Computed values

We ran hybrid DFT (HSE06) on the (001) facet of Zr₂In (space group C2/m) (20.7 Å film) and found that its electronic DOS in a window of about ±0.2 eV centered on the Fermi energy is 0.643 states/eV per atom.
When the (112̄0) facet of hexagonal TaB₂ (6.2 Å film) is calculated with DFT (PBEsol), the electronic DOS in a window of about ±0.2 eV centered on the Fermi energy is 0.226 states/eV per atom.